DFT results

compound	symmetry	case	theory	remark	result
H_i in a-In-Sn-O (In:Sn = 9:1)	-	mean value over the sites	hybrid DFT (HSE06)	a learned potential made the glass; not checked against measurements; leaves out levels buried in the valence band, so may be too shallow; some of its traps are shallow in r2SCAN, and may ionise in a larger cell	εKS − ε_CBM for the occupied defect state, charge -1, hydroxyl with two trapped electrons beside it -0.40 eV
bixbyite Y2O3(111) ALD starting surface with 3.1 bridging hydroxyls (OH) per nm²	-	reaction O-H* + O-Y(C5H5)2* → (O)2Y(C5H5)* + CpH (later ligand exchange; following O-H* + YCp3 → O-Y(C5H5)2* + CpH; the grafted Y is bonded to one O and one OH of the surface), cell cross-section 1.94 nm² parallel to the surface	HSE06-D3(BJ)//r2SCAN+rVV10	not checked against measurements	reaction energy including product desorption 1.77 eV; best-site reaction energy, products separated 1.64 eV; reaction energy ΔE before by-product desorption, products adsorbed 1.75 eV
bare Cu(100) slab	-	F atom (bonded to C; one of 6 alike) of intact adsorbed hexafluoroacetylacetone (enol), surface coverage 0.99 nm⁻²	r2SCAN on r2SCAN+rVV10 geometries	-	F Bader charge (ground state) -0.68 e; Bader atomic charge q(F) in the core-hole final state, hole charge counted 0.03 e; adsorbate Bader electron gain in the core-hole state (overstates charge transfer) 0.46; peak-to-peak variation of the initial-state fluorine 1s shift among like atoms 0.47 eV
aqueous SiF3-OSi(OH)3 + OH⁻ reaction (Si–O cleavage, SiO2 cluster model)	-	1 additional explicit water molecule(s), etchant 1 mol/L, associative pathway	PBE0-D3(BJ)/SMD//B3LYP-D4	this method missed its lab check; with so few waters the barrier may be far off	ΔG‡ at 25 °C (maximum rise in G from the reactants or any prior minimum) 88.4 kJ/mol; log10 of the reaction rate per bond in 1/s from the Eyring equation at 25 °C with 1 M etchant -2.7
α-cristobalite SiO2(101) with 4.9 single Si-OH groups per nm²	-	reaction O-VOCl2* + H2O → O-VCl2(OH)2* (addition across a double bond; following O-H* + VOCl3 → O-VOCl2* + HCl; the grafted V is bonded to one O of the surface), cell cross-section 1.63 nm² parallel to the surface	transition-state theory on r2SCAN+rVV10	not checked against measurements	log10 of the reaction rate per free site in s⁻¹ from the gas at 1 Torr and 100 °C -3.0; log10 of the reaction rate per free site in s⁻¹ from the gas at 1 Torr and 200 °C -2.3; log10 of the reaction rate per free site in s⁻¹ from the gas at 1 Torr and 300 °C -1.8; log10 of the reaction rate per free site in s⁻¹ from the gas at 1 Torr and 400 °C -1.5; log₁₀ of the first-order rate constant for reaction from the adsorbed state, in s⁻¹, at 100 °C -1.3; log₁₀ of the first-order rate constant for reaction from the adsorbed state, in s⁻¹, at 200 °C 1.3
amorphous gallium-zinc oxide (2:1 Ga:Zn)	-	Ga atom (bonded to 4 O; 3.65 Å from the defect) at an O vacancy (charge 0; the missing O was bonded to 2 Ga and 2 Zn; nearest metals Zn at 2.1 Å, Ga at 2.2 Å, Ga at 2.2 Å, Zn at 2.3 Å and Ga at 3.5 Å)	DFT (r2SCAN)	not checked against measurements; a learned potential made the glass; with the core hole its sign may differ	ΔEB(Ga 1s, initial state) with respect to the pristine-film Ga average 0.06 eV; initial-state Ga 1s core-level binding energy shift relative to the same atom in the defect-free structure 0.04 eV
β-Ga2O3	C2/m	N on O's site next to S on O's site, in its lowest form at each charge	hybrid DFT (HSE06)	its two charges lie on unlike sites or axes; not checked against measurements	defect level E(+1/-1) − Ev, hydrostatic strain with ΔV/V₀ = -1.5% 2.965 eV; defect level E(+1/-1) − Ev, hydrostatic strain with ΔV/V₀ = +1.5% 2.936 eV; CTL (+1/-1) referenced to the valence band edge, -2% in-plane biaxial strain on (001) 2.803 eV; CTL (+1/-1) referenced to the valence band edge, +2% in-plane biaxial strain on (001) 3.019 eV; CTL (+1/-1) referenced to the valence band edge at -1% strain, uniaxial loading along [100] 2.907 eV; CTL (+1/-1) referenced to the valence band edge at +1% strain, uniaxial loading along [100] 2.987 eV
amorphous indium-zinc oxide (1:5 In:Zn)	-	O atom (neighbours Zn at 1.93 Å (which has 4 O), Zn at 1.95 Å (4 O), Zn at 1.99 Å (4 O), Zn at 2.04 Å (3 O); 2.34 Å from the defect) at an O vacancy holding one H (charge -1; as H on metal; the missing O was bonded to 1 In and 3 Zn; nearest metals Zn at 1.6 Å, Zn at 1.9 Å, In at 2.1 Å, Zn at 2.5 Å and Zn at 3.1 Å)	HSE06 on r2SCAN geometries	such values missed their lab check; a learned potential made the glass; it may ionize in a larger cell; metals trap two of the electrons, and in HSE06 such forms are almost never as stable as charge +1	electric quadrupole coupling constant C_Q of the O-17 nucleus -1.36 MHz; quadrupole asymmetry parameter η 0.54
amorphous indium-zinc oxide (5:1 In:Zn)	-	O atom (bonded to 4 In at 2.06 to 2.63 Å), pristine, quenched model 3	HSE06 on r2SCAN geometries	such values missed their lab check; a learned potential made the glass	electric quadrupole coupling constant C_Q of the O-17 nucleus 1.74 MHz
silicon (Si)	-	zinc at a substitutional site neighboring sulfur at a substitutional site (Zn(Si)–S(Si)), total spin moment of 1 μB in the +1 charge state and 0 μB in the 0 charge state	HISS	this method missed its lab check	transition level ε(+/0) measured from the VBM 0.14 eV; donor ionization energy (+/0) 1.27 eV
6-layer WS2 with stacking sequence AbA-BcB-AbA-BcB-CaC-BcB	-	sites labeled bottom to top, uppercase for anions and lowercase for cations	HSE06 on r2SCAN+rVV10 geometries	not checked against measurements	calculated bandgap 1.65 eV
rutile GeO2	P42/mnm	Hg on Ge's site, charge -1, spin 1/2, about D2h symmetry, nucleus: Hg with 6 O at 2.09 to 2.15 Å, part of the defect and with the most spin	PBEsol on HSE06 geometries	-	Voronoi spin population of the atom 0.285 electrons
V atom inserted into amorphous Ir45Ta55	-	geometry-optimized from the largest cavities, site average	RPBE on r2SCAN geometries	the same calculation in r2SCAN missed its lab check; a learned potential made the glass; single hops understate the barrier to diffusion	Em of the easiest single hop 1.21 eV
clean Si(001)-2×1 at an in-plane strain of −3.0%	-	neutral Ga atom on Si's site, cell cross-section 2.22 nm² parallel to the surface	rev-vdW-DF2//r2SCAN+rVV10	r2SCAN+rVV10 missed its lab check; may include the trapping of the dopant's carrier	layer-9-to-top-layer segregation energy, negative values favour segregation -0.83 eV; energy of the atom in the second layer relative to the ninth layer -0.31 eV; segregation energy from the ninth to the third atomic layer (between the dimer rows), negative if favourable -0.25 eV; segregation energy from the ninth to the third atomic layer (under a dimer row), negative if favourable -0.33 eV; segregation energy from the ninth to the fourth atomic layer (between the dimer rows), negative if favourable -0.16 eV; fourth-layer segregation energy under a dimer row, referenced to the ninth layer, negative if favourable 0.00 eV
monoclinic zirconia	-	oxygen self-interstitial neighboring zirconium-site titanium (O(i)–Ti(Zr)), charge +2, atom: Zr with 8 O at 2.08 to 2.69 Å, 2.7 Å from the defect	DFT (r2SCAN)	-	net Bader charge on Zr in the ground state 2.68 e; change in Zr Bader charge relative to the perfect crystal 0.02 e
zinc-blende ZnS	-	iron interstitial defect (Fe(i))	DD-RSH-CAM	a lower state may be missing; this method missed its lab check on levels	spectral width of the emission at T = 300 K (h⁺ capture, initial q = +1) 0.40 eV
polar Pca2₁ ZrO2 with cation-site fractions of 6.25% Sr and 12.5% Nb	-	zero external stress, random alloy modelled by one Zr26Nb4Sr2O64 SQS	DFT (PBEsol)	not checked against measurements	ε∞ (mean) 5.63
bare ruthenium (0001) substrate	-	band of the bend of CH bonded to two C and O (2 modes per cell) at the reacting site after the step AlMe2(OiPr) → AlMe(OiPr)* + Me*, cell covering 1.0 square nanometres	r2SCAN+rVV10	such values missed their lab check in r2SCAN+rVV10; the product may have lower forms	harmonic band position averaged over modes with intensities as weights 1344 cm⁻¹
α-Al2O3	R-3c	C on O's site next to Y on Al's site, charge -1, spin 1/2, about C1 symmetry, nucleus: O with 4 Al at 1.85 to 2.04 Å, 2.66 Å from the atom with the most spin	PBEsol on HSE06 geometries	-	isotropic hyperfine parameter a for ¹⁷O -19.3 MHz; axial component of the ¹⁷O hyperfine tensor, (A∥ − A_iso)/2 -6.78 MHz; ¹⁷O nuclear quadrupole coupling e²Qq/h 2.61 MHz; Voronoi spin population of the atom 0.044 electrons
4H-silicon carbide	P6_3mc, hexagonal	carbon-site vacancy neighboring silicon-site magnesium (V(C)–Mg(Si)), 4H polytype, charge -2, Cs symmetry, local vibrational mode: the 3rd highest of 3, mostly of atoms other than the defect's Mg, in a phonon gap	DFT (r2SCAN)	its lab check passed, but had no case like this	²⁴Mg → ²⁶Mg isotope shift of the harmonic frequency (defect Mg atom substituted) -0.6 cm⁻¹; harmonic wavenumber shift on replacing ¹²C with ¹³C at a neighboring site 2.16 Å from the defect Mg atom -11.0 cm⁻¹
m-phase ZrO2(010) film between TiN(001) contacts	-	O vacancy (2.0 Å into the monoclinic ZrO2(010) from the electrode's outer plane; nearest its centre are Zr at 1.9 Å, Zr at 2.0 Å and Ti at 2.1 Å) in a stack	PBEsol on r2SCAN geometries	atoms' shifts narrowly missed their lab check; one small model of the interface; the stack has a lower, rebuilt form; the stack's own moments are left out	defect-induced initial-state Zr 3d CLS of a single atom at 1.9 Å from the centre of the defect 0.08 eV; defect-induced initial-state Zr 3d CLS of a single atom at 2.0 Å from the centre of the defect 0.00 eV; defect-induced initial-state Ti 2p CLS of a single atom at 2.1 Å from the centre of the defect -0.43 eV; defect-induced initial-state O 1s CLS of a single atom at 2.7 Å from the centre of the defect 0.20 eV; defect-induced initial-state N 1s CLS of a single atom at 2.8 Å from the centre of the defect 0.02 eV; defect-induced initial-state O 1s CLS of a single atom at 2.8 Å from the centre of the defect 0.14 eV
one C atom on free-standing monolayer 1H-WS2 with a double S vacancy spanning both faces at minimum separation	-	-	r2SCAN+rVV10	r2SCAN+rVV10 missed the one such barrier measured; bonds of the sheet break open; only between two bound sites, not for getting free; leaving the opening costs more	barrier to cross the sheet from the site where it first adsorbs 0.51 eV
an antiparallel bilayer of CdI2-type PbBr2 sliding from AbC AcB to AbC BaC stacking	-	sites lettered from the bottom, anions in capitals	optB86b-vdW	not checked against measurements; sensitive to the choice of valence shells	shear domain wall energy γDW from the Frenkel-Kontorova model 0.363 eV/nm; line energy of a tensile domain wall in the Frenkel-Kontorova model 0.602 eV/nm; FK-model width of a tensile domain boundary 3.46 nm
BCl3 adsorbed on the clean ZrN(100) surface	-	intact molecule, surface coverage 0.73 nm^-2	r2SCAN+rVV10 in VASP	this method missed its lab check	adsorption energy, defined as E(adsorbate/surface) − E(surface) − E(free adsorbate) -3.05 eV